formula; symmetry; case; theory; remark; result; experimental value
O5P2; P321, no. 150; -; r2SCAN; -; "crystallographic density Dx 3.37 g/cc; energy above the lowest-energy combination of other phases 89 meV atom⁻¹; cohesive energy (E_coh) 5.00 eV per atom"; "O5P2 (M (rhombohedral), R3c): density = 2.331 g/cm³ (195 K, gas volumetry); P4O10 (phase not stated): cohesive energy = 6734.3 kJ/mol (enthalpy of atomisation at 298.15 K)"
ordered Cd0.5Zn0.5Sb; Pca21, no. 29; -; r2SCAN; -; lattice thermal conductivity κL in the c direction at 300 K from the phonon BTE with the r2SCAN functional 1.29 W/m·K; -
CHf4N3; R-3m, no. 166; start: r²SCAN; G0W0 from r2SCAN; -; "G0W0 quasiparticle lifetime of electrons 2 eV above the Fermi level 7.7 fs; G0W0 electron inelastic scattering length at 2 eV 7.5 nm; hot-hole lifetime at 2 eV (G0W0) 9.8 fs; hole IMFP at 2 eV (G0W0) 8.6 nm; G0W0 electron inelastic scattering length at 5 eV 1.1 nm"; -
bismuth titanium oxide (Bi2TiO5); Cmc21, no. 36; -; r2SCAN; -; net magnetization 0.00 μ_B/atom; -
scandium titanium sulfide (Sc14TiS18); C2/m, no. 12; -; r2SCAN; -; bulk elastic modulus 86 GPa; -
F6GeO18S8Se2; P-1, no. 2; -; G0W0 from r2SCAN, before the exciton; -; calculated QP gap Eg (G₀W₀, no e–h interaction) 4.70 eV; -
MgAg4; I4/m; -; r2SCAN; -; bulk elastic modulus 92 GPa; -
CaGa2P2; P63/mmc; -; HSE06; -; "calculated smallest direct gap 1.55 eV; calculated energy gap including spin-orbit interaction 0.80 eV; crystallographic density Dx 3.80 g/cc; energy above the lowest-energy combination of other phases -32 meV atom⁻¹"; density = 3.853 g/cm³ (hexagonal, single crystal, 200 K, X-ray density)
Al3BS6; P63; -; r2SCAN; -; "TDDFT reflectance at 58.4 nm 7.7 %; TDDFT reflectance at 30.4 nm 0.19 %; attenuation length at a wavelength of 58.4 nm from time-dependent DFT 22.4 nm; attenuation length at a wavelength of 30.4 nm from time-dependent DFT 333.8 nm"; -
Ag2CsMn6Te8Tl; Pmc21, no. 26; -; r2SCAN+rVV10; -; "G 7 GPa; E-modulus 20 GPa"; -
S2Se2VW; P-6m2, no. 187; -; r2SCAN+rVV10; the magnetic order is undecided; "maximum local magnetic moment 0.99 Bohr magnetons; spontaneous magnetization 0.10 T; energy of the lowest non-ferromagnetic order relative to the ferromagnetic state 0.0 meV per magnetic atom"; -
InMgSbSe; Pmn21, no. 31; (122)-oriented surface; r2SCAN+rVV10; -; surface energy γ 0.56 J/m2; -